First-principles data

HSEsol predicts that Ti2Zr2GeSi (space group P4mm, No. 99) has an electronic DOS in a window of about ±0.4 eV centered on the Fermi energy of 0.630 states/eV per atom.